DFT results

HSE06 ΔSCF gives a Zn atom (bonded to 3 O at 1.86 to 1.93 Å; 2.6 Å from the defect's centre; 1.1 Å into the amorphous InGaZn4O7 from the interface) at an O vacancy (charge +2; 2.2 Å into the amorphous InGaZn4O7 from the interface) in a stack of amorphous Al2O3 on amorphous InGaZn4O7 (remark: atoms' shifts narrowly missed their lab check; one small model of the interface) a Zn 2p core-level shift with respect to the mean binding energy in the interior of a-InGaZn4O7 without the defect of 1.63 eV.
RPBE on r2SCAN geometries gives Bi diffusion via vacancies in vanadium mononitride [P-6m2, hexagonal] (substitutional on the V site, paired with a V vacancy, chemical potentials limited by the elemental phases or spontaneous vacancy formation, competing compounds neglected) (remark: the same calculation in r2SCAN missed its lab check; a structure wasn't relaxed in its final electronic state; diffusion in real samples may be far faster) a diffusion activation energy at the equilibrium vacancy concentration under V-rich conditions of 5.84 eV and a diffusion activation energy at the equilibrium vacancy concentration under N-rich conditions of 3.90 eV.
HSE06 gives the Zr–O complex (Zr_In–O_i) in c-indium(III) oxide (charge 0, spin 1/2, on the In site with 6 O at a mean 2.19 Å, about C1 symmetry, nucleus: In with 6 O at 2.10 to 2.23 Å, 2.1 Å from the atom with the most spin) (remark: this charge is never the stable one; the isotropic part lacks core polarization) an A(¹¹⁵In) principal value (smallest in magnitude) of -65.3 MHz, an intermediate-magnitude principal value of the ¹¹⁵In hyperfine tensor of -65.9 MHz and a ¹¹⁵In HFC tensor principal value of greatest magnitude of -71.0 MHz.
PBEsol on r2SCAN geometries predicts that a substitutional Cu impurity at the Si site in trinickel silicide [Pm-3m, cubic] (chemical-potential range limited by precipitation of the pure elements or by vacancies forming spontaneously, without other compounds as competing phases) (remark: not checked against measurements) has a dissolution energy of Cu from bulk Cu (Ni-rich) of 0.43 eV and a dissolution energy of Cu from bulk Cu (Si-rich) of 2.55 eV.
LAK on r2SCAN geometries predicts that a hydroxyl's O at interstitial H (charge -1; with two electrons trapped on metals) in amorphous In-Ga-Zn oxide (In:Ga:Zn = 1:1:4) (remark: such values missed their lab check; a learned potential made the glass; most sites may ionize in a larger cell; some sites aren't minima in HSE06; some sites include a lasting rearrangement of the glass; most sites are probably less stable than at charge +1) has a site-averaged magnitude of C_Q for ¹⁷O coordinated to 1 In and 2 Zn (4 sites) of 5.49 MHz and a mean ¹⁷O abs(C_Q), 7 sites bonded to 3 Zn of 5.14 MHz.
r2SCAN with HSE06 band edges gives Pd on Hf's site in HfZrO4 [P21] (an ordered alloy, in the growth that favours it most, with chemical potentials relative to the elements of -0.08 eV for Pd and -9.21 eV for Hf) (remark: not checked against measurements) a ΔHf (EF = E_VBM + Eg/2) of 1.23 eV.
rev-vdW-DF2 predicts that SiH3N(CH3)2 adsorbed on Si/Ti-terminated Ti5Si3(0001) (remark: the program warned about an electronic state) has a minimum adsorbate–surface N–Ti distance of 2.21 angstrom, a minimum adsorbate–surface Si–Ti distance of 2.58 angstrom, a minimum adsorbate–surface H–Ti distance of 1.85 angstrom, a r(C–N) within the adsorbate of 1.49 angstrom, a r(N–Si) within the adsorbate of 1.86 angstrom and a longest Si-H bond length in the adsorbate of 1.66 angstrom.
transition-state theory on r2SCAN+rVV10 gives the reaction O-InEt2* + H2O → O-InEt(OH)* + C2H6 (co-reactant's ligand exchange; following O-H* + InEt3 → O-InEt2* + C2H6; the grafted In is bonded to one O and one OH of the surface) on α-cristobalite SiO2(101) with 4.9 single silanols per nm² (1.63 nm² cell) (remark: this method missed its lab check on barriers) a log10 of the first-order rate constant in s⁻¹ for barrier crossing from the adsorbed state at 300 °C of 3.8 and a log10 of the first-order rate constant in s⁻¹ for barrier crossing from the adsorbed state at 400 °C of 5.0.